DFT results

| compound | symmetry | functional | lowest direct exciton binding energy [eV] | reflectivity at 589 nm [%] | refractive index n (λ = 589 nm) |
|---|---|---|---|---|---|
| Ba<sub>2</sub>Ca<sub>4</sub>TiO<sub>8</sub> | I4/mmm, tetragonal | HSE06+BSE | 1.103 | 11.24 | 2.009 |